DFT results

r²SCAN predicts that rhodium monogermanide (RhGe) (P6<sub>3</sub>mc, no. 186) has a density of 7.142 g/cm³, a mean distance to the nearest neighbour of 2.364 Å, a lattice constant a of 3.852 Å, a lattice constant c of 6.351 Å and a shortest distance from Rh to another atom of 2.364 Å. In the lab, RhGe (Pnma) shows a density of 9.8 g/cm³.
r2SCAN+rVV10 gives GeBiSbSe<sub>4</sub> (Cm, no. 8) a density of 6.394 g/cm³ and a mean distance to the nearest neighbour of 2.787 Å.
r2SCAN+rVV10 gives Sn<sub>2</sub>Mg<sub>2</sub>Se<sub>3</sub>Te (Amm2, no. 38) a density of 5.121 g/cm³, a mean distance to the nearest neighbour of 2.721 Å, a lattice constant a of 8.380 Å, a lattice constant b of 4.115 Å, a lattice constant c of 12.23 Å and a mean distance from the Mg site to its 5 nearest neighbours of 2.886 Å.
r²SCAN gives C15 ZrFe2 (Fd-3m) a density of 7.561 g/cm³, a mean distance to the nearest neighbour of 2.651 Å, a lattice constant a of 7.091 Å and a mean distance from the Fe site to its 6 nearest neighbours of 2.507 Å. Measurements on it find a density of 7.69 g/cm³ and a = 7.07 Å (cubic).
GGA-PBEsol gives SnHfO<sub>4</sub> (Pnc2, no. 30) a density of 8.332 g/cm³, a mean distance to the nearest neighbour of 2.030 Å, a lattice constant a of 5.207 Å, a lattice constant b of 4.860 Å, a lattice constant c of 5.689 Å and a mean distance from the Sn site to its 7 nearest neighbours of 2.253 Å.
r²SCAN predicts that TaRu7 (Fm-3m) has a density of 13.09 g/cm³, a mean distance to the nearest neighbour of 2.711 Å, a lattice constant a of 7.668 Å and a mean distance from the Ru site to its 12 nearest neighbours of 2.711 Å.
GGA-PBEsol gives Zn<sub>3</sub>CrSe<sub>4</sub> (P-43m, no. 215) (alternating spin-up and spin-down (111) planes) a density of 5.259 g/cm³ and a mean distance to the nearest neighbour of 2.477 Å.
r²SCAN gives AgCu<sub>2</sub> (P6<sub>3</sub>/mmc, no. 194) a density of 9.446 g/cm³, a mean distance to the nearest neighbour of 2.515 Å, a lattice constant a of 4.323 Å, a lattice constant c of 5.103 Å and a mean distance from the Ag site to its 11 nearest neighbours of 2.674 Å.
r²SCAN predicts that FeHf<sub>3</sub> (P4/mmm, no. 123) has a density of 13.00 g/cm³, a mean distance to the nearest neighbour of 2.829 Å, a lattice constant a of 3.204 Å, a lattice constant c of 7.357 Å and a shortest distance from Fe to another atom of 2.730 Å.
r²SCAN gives V<sub>2</sub>TiHfGe<sub>2</sub> (Cmcm, no. 63) a density of 8.322 g/cm³, a mean distance to the nearest neighbour of 2.615 Å, a lattice constant a of 5.164 Å, a lattice constant b of 14.17 Å and a lattice constant c of 5.165 Å.
r²SCAN predicts that SnCoAg<sub>2</sub>S<sub>4</sub> (I-42m, no. 121) has a density of 4.826 g/cm³, a mean distance to the nearest neighbour of 2.374 Å, a lattice constant a of 5.458 Å, a lattice constant c of 12.05 Å and a mean distance from the Co site to its 4 nearest neighbours of 2.296 Å.
r²SCAN predicts that BiCu<sub>3</sub>O<sub>4</sub> (I-42m, no. 121) has a density of 8.209 g/cm³, a mean distance to the nearest neighbour of 2.041 Å, a lattice constant a of 5.439 Å, a lattice constant c of 6.340 Å and a mean distance from the O site to its 3 nearest neighbours of 1.998 Å.
r²SCAN predicts that Co5PdMn2 (R3m) has a density of 8.637 g/cm³, a mean distance to the nearest neighbour of 2.511 Å, a lattice constant a of 2.610 Å, a lattice constant c of 49.95 Å and a mean distance from the Mn site to its 12 nearest neighbours of 2.645 Å.
r²SCAN predicts that AlIrZrBe (P4<sub>2</sub>/mmc, no. 131) has a density of 8.738 g/cm³ and a mean distance to the nearest neighbour of 2.709 Å.
GGA-PBEsol gives Ni<sub>2</sub>Cd<sub>2</sub>MgO<sub>5</sub> (Cm, no. 8) a density of 6.100 g/cm³, a mean distance to the nearest neighbour of 1.968 Å, a lattice constant a of 11.80 Å, a lattice constant b of 3.350 Å, a lattice constant c of 8.293 Å and a β of the conventional cell of 132.2 °.
rVV10 gives Ge<sub>3</sub>H<sub>10</sub>Cl<sub>2</sub>N<sub>2</sub>O<sub>4</sub> (P-1, no. 2) a density of 2.476 g/cm³, a mean distance to the nearest neighbour of 1.474 Å, a lattice constant a of 6.783 Å, a lattice constant b of 7.627 Å, a lattice constant c of 10.22 Å and a mean distance from the Ge site to its first shell of neighbours of 1.528 Å.
r²SCAN predicts that VCrP8 (C2) (remark: doubtful: a missing or small moment may come from starting with too little spin, or none) has a density of 3.804 g/cm³, a lattice constant a of 5.214 Å, a lattice constant b of 10.83 Å, a lattice constant c of 5.796 Å, a β of the conventional cell of 110.6 ° and a mean distance from the V site to its 6 nearest neighbours of 2.361 Å.
r2SCAN+D3(BJ) gives V4S6TeSe (P1) a density of 4.445 g/cm³, a mean distance to the nearest neighbour of 2.384 Å, a lattice constant a of 6.466 Å, a lattice constant b of 6.466 Å, a lattice constant c of 6.474 Å and a mean distance from the V site to its 6 nearest neighbours of 2.413 Å.
r²SCAN gives Ga<sub>2</sub>PdRh<sub>2</sub>MnTi<sub>2</sub> (P-4m2, no. 115) a density of 9.078 g/cm³, a mean distance to the nearest neighbour of 2.589 Å, a lattice constant a of 4.210 Å, a lattice constant c of 6.215 Å and a mean distance from the Pd site to its 14 nearest neighbours of 2.817 Å.
r²SCAN predicts that Re<sub>8</sub>V (I4/mmm, no. 139) has a density of 19.44 g/cm³, a mean distance to the nearest neighbour of 2.642 Å, a lattice constant a of 9.265 Å, a lattice constant c of 3.065 Å and a mean distance from the Re site to its 8 nearest neighbours of 2.674 Å.
GGA-PBEsol predicts that TlY<sub>3</sub> (Pm-3m, no. 221) has a density of 7.147 g/cm³, a mean distance to the nearest neighbour of 3.382 Å, a lattice constant a of 4.784 Å and a mean distance from the Y site to its 12 nearest neighbours of 3.382 Å.
GGA-PBEsol predicts that AlNi<sub>5</sub>Co (I4mm, no. 107) has a density of 8.359 g/cm³, a mean distance to the nearest neighbour of 2.442 Å, a lattice constant a of 2.531 Å, a lattice constant c of 23.52 Å and a mean distance from the Ni site to its 12 nearest neighbours of 2.480 Å.
r²SCAN predicts that Al<sub>4</sub>GaBAs<sub>6</sub> (P3m1, no. 156) has a density of 4.127 g/cm³, a mean distance to the nearest neighbour of 2.357 Å, a lattice constant a of 3.921 Å, a lattice constant c of 19.28 Å and a mean distance from the Ga site to its 4 nearest neighbours of 2.426 Å.
r²SCAN predicts that Zr4TiMg5 (P4/mmm) has a density of 4.185 g/cm³, a mean distance to the nearest neighbour of 3.006 Å, a lattice constant a of 3.481 Å, a lattice constant c of 17.49 Å and a mean distance from the Mg site to its first shell of neighbours of 3.119 Å.
r²SCAN predicts that Al<sub>4</sub>InAsSb<sub>4</sub> (Imm2, no. 44) has a density of 4.464 g/cm³, a mean distance to the nearest neighbour of 2.609 Å, a lattice constant a of 4.365 Å, a lattice constant b of 21.71 Å, a lattice constant c of 6.159 Å and a mean distance from the In site to its 4 nearest neighbours of 2.747 Å.
r²SCAN predicts that Sr4Hf3RuO12 (P4/mmm) has a density of 7.267 g/cm³, a mean distance to the nearest neighbour of 2.186 Å, a lattice constant a of 4.073 Å, a lattice constant c of 16.24 Å and a mean distance from the Sr site to its 12 nearest neighbours of 2.877 Å.
HSE06 predicts that γ-Si3N4 (Fd-3m) (+1.6% uniaxial strain along [110]) has a density of 4.026 g/cm³, a mean distance to the nearest neighbour of 1.800 Å, a shortest distance from N to its first shell of neighbours of 1.768 Å, a longest distance from N to its first shell of neighbours of 1.885 Å and a mean transverse strain of -0.253 %. Measurements on unstrained Si3N4 (γ, Fd-3m) find a density of 3.93 g/cm³ (powder, X-ray density, X-ray diffraction).
r²SCAN predicts that Ca5Au4Tl (P4/mmm) has a density of 8.051 g/cm³, a mean distance to the nearest neighbour of 3.146 Å, a lattice constant a of 3.625 Å, a lattice constant c of 18.72 Å and a mean distance from the Tl site to its 14 nearest neighbours of 3.526 Å.
rVV10 predicts that GaBNSb (Cmm2, no. 35) has a density of 4.775 g/cm³, a mean distance to the nearest neighbour of 1.760 Å, a lattice constant a of 3.625 Å, a lattice constant b of 6.757 Å, a lattice constant c of 6.142 Å and a mean distance from the Sb site to its 2 nearest neighbours of 2.214 Å.
r²SCAN predicts that Pd<sub>3</sub>Ni<sub>3</sub>V<sub>2</sub> (Fmmm, no. 69) has a density of 9.605 g/cm³, a mean distance to the nearest neighbour of 2.613 Å, a lattice constant a of 7.338 Å, a lattice constant b of 7.445 Å, a lattice constant c of 7.560 Å and a mean distance from the Ni site to its 12 nearest neighbours of 2.633 Å.
r²SCAN gives SrMgNiPdSi2 (P21/m) a density of 5.001 g/cm³, a mean distance to the nearest neighbour of 2.570 Å, a lattice constant a of 7.249 Å, a lattice constant b of 4.191 Å, a lattice constant c of 7.283 Å and a β of the conventional cell of 90.10 °.
GGA-PBEsol predicts that ScRu2 (Fd-3m) has a density of 8.626 g/cm³, a mean distance to the nearest neighbour of 2.709 Å, a lattice constant a of 7.246 Å and a mean distance from the Ru site to its 6 nearest neighbours of 2.562 Å.